Calculations on cubic MgGa2Se4 (Fd-3m, No. 227) with HSE (remark: without LO-TO splitting) yield a highest optical phonon frequency at Γ of 284 cm^-1.
With PET-OMat-S (machine-learned potential), we obtain for rhombohedral Sc3Y2Al2N7 (R-3m, No. 166) (remark: without LO-TO splitting) a highest optical phonon frequency at Γ of 662 cm^-1.
With HSE, we obtain for hexagonal Hf2GaP (P63/mmc, No. 194) (remark: without LO-TO splitting) a highest optical phonon frequency at Γ of 403 cm^-1.
Calculations on rhombohedral RbNaO (R-3m, No. 166) with GGA-PBEsol (remark: doubtful: it relaxed to a cell whose proportions differ from the given one's by over 8%; without LO-TO splitting) yield a highest optical phonon frequency at Γ of 342 cm^-1.
With SevenNet-l3i5 (machine-learned potential), we obtain for tetragonal CaCu2SiS4 (I-42m, No. 121) (+1.6% [100] uniaxial strain, lateral dimensions fixed) (remark: without LO-TO splitting) a highest optical phonon frequency at Γ of 479 cm^-1.
Calculations on monoclinic Cu2ZnIn2Se5 (Cm, No. 8) (cell parameters taken from Cu2CdIn2Se5) with GGA-PBEsol (remark: without LO-TO splitting) yield a highest optical phonon frequency at Γ of 214 cm^-1.
With LDA, we obtain for rhombohedral GaGeBi (R-3m, No. 166) (remark: without LO-TO splitting) a highest optical phonon frequency at Γ of 248 cm^-1.
With HSE, we obtain for TiWSi (P4/nmm) (on the lattice of TiVSi) (remark: without LO-TO splitting) a highest optical phonon frequency at Γ of 444 cm^-1.
Calculations on monoclinic Bi3ScS3Te3 (Pm, No. 6) with r²SCAN+D3(BJ) (remark: without LO-TO splitting) yield a highest optical phonon frequency at Γ of 269 cm^-1.
With GGA-PBEsol, we obtain for tetragonal BaSrZn (P4/mmm, No. 123) (remark: without LO-TO splitting) a highest optical phonon frequency at Γ of 113 cm^-1.
With GGA-PBEsol, we obtain for Sn2S3Se (Ima2) (remark: without LO-TO splitting) a highest optical phonon frequency at Γ of 307 cm^-1.
With GAM, we obtain for A15 V3Al (remark: without LO-TO splitting) a highest optical phonon frequency at Γ of 362 cm^-1.
Calculations on orthorhombic BaCuZn2Ga (Imm2, No. 44) with GGA-PBEsol (remark: without LO-TO splitting) yield a highest optical phonon frequency at Γ of 200 cm^-1.
With rigid-ion Morse (force field), we obtain for orthorhombic ordered Sn0.5Ge0.5O2 (Pmmm, No. 47) (+4.5% [100] uniaxial strain, lateral dimensions fixed) (remark: without LO-TO splitting) a highest optical phonon frequency at Γ of 899 cm^-1.
Calculations on rhombohedral ordered Mg0.5Hg0.5O (R-3m, No. 166) (-1% [1-100] uniaxial strain) with r²SCAN (remark: without LO-TO splitting) yield a highest optical phonon frequency at Γ of 681 cm^-1.
With GGA-PBEsol, we obtain for monoclinic Sc3Co6CdIn2 (C2/m, No. 12) (remark: without LO-TO splitting) a highest optical phonon frequency at Γ of 268 cm^-1.
With MACE-MPA-0+D3(BJ) (machine-learned potential), we obtain for cubic Ba2GaTaO6 (Fm-3m, No. 225) (remark: without LO-TO splitting) a highest optical phonon frequency at Γ of 764 cm^-1.
With r²SCAN+rVV10, we obtain for trigonal NbMo2Se2Te4 (P3m1, No. 156) ((0001) in-plane biaxial strain of -1.5%) (remark: without LO-TO splitting) a highest optical phonon frequency at Γ of 301 cm^-1.
With GGA-PBEsol, we obtain for orthorhombic Pb2CdSSe2 (Imm2, No. 44) (remark: without LO-TO splitting) a highest optical phonon frequency at Γ of 190 cm^-1.
Calculations on tetragonal LaZn2P2 (I4/mmm, No. 139) with r²SCAN (remark: without LO-TO splitting) yield a highest optical phonon frequency at Γ of 284 cm^-1.
With LDA, we obtain for tetragonal KInCl4 (I-4, No. 82) (remark: without LO-TO splitting) a highest optical phonon frequency at Γ of 332 cm^-1.
Calculations on trigonal HgCl2 (P3m1, No. 156) with rVV10 (remark: without LO-TO splitting) yield a highest optical phonon frequency at Γ of 209 cm^-1.
With r²SCAN+rVV10, we obtain for trigonal WMo3S6Te2 (P3m1, No. 156) (remark: without LO-TO splitting) a highest optical phonon frequency at Γ of 459 cm^-1.
With HSE, we obtain for CoIr3Sb4Te4 (R3) (-2.4% biaxial strain in the (0001) plane) (remark: without LO-TO splitting) a highest optical phonon frequency at Γ of 264 cm^-1.
Calculations on orthorhombic ScIr2RhB2 (Cmmm, No. 65) with GGA-PBEsol (remark: without LO-TO splitting) yield a highest optical phonon frequency at Γ of 689 cm^-1.
With PET-OMAD-S (machine-learned potential), we obtain for orthorhombic Li2BaGeSe2S2 (Fmm2, No. 42) (cell parameters taken from Li2PbGeSe2S2) (remark: without LO-TO splitting) a highest optical phonon frequency at Γ of 392 cm^-1.
Calculations on Ruddlesden-Popper Ba2ZrO4 (I4/mmm) (-1.5% biaxial strain in the (001) plane) with SevenNet-l3i5+D3(BJ) (machine-learned potential) (remark: without LO-TO splitting) yield a highest optical phonon frequency at Γ of 558 cm^-1.
Calculations on tetragonal KLi2BP2 (I4/mmm, No. 139) with PET-OMat-S (machine-learned potential) (remark: without LO-TO splitting) yield a highest optical phonon frequency at Γ of 1113 cm^-1.
Calculations on Cs2MgH4 (I4/mmm) (+0.8% uniaxial strain along [100]) with AM05 (remark: without LO-TO splitting) yield a highest optical phonon frequency at Γ of 990 cm^-1.
With r²SCAN, we obtain for triclinic RbPCl3F (P1, No. 1) (cell parameters taken from RbAsCl3F) (remark: without LO-TO splitting) a highest optical phonon frequency at Γ of 783 cm^-1.
With SevenNet-0 (machine-learned potential), we obtain for hexagonal CrRh3 (P63/mmc, No. 194) (remark: without LO-TO splitting) a highest optical phonon frequency at Γ of 248 cm^-1.
With r²SCAN, we obtain for rhombohedral Ca4As2BrI (R-3m, No. 166) ([11-20]–[1-100] shear strain: +3%) (remark: without LO-TO splitting) a highest optical phonon frequency at Γ of 239 cm^-1.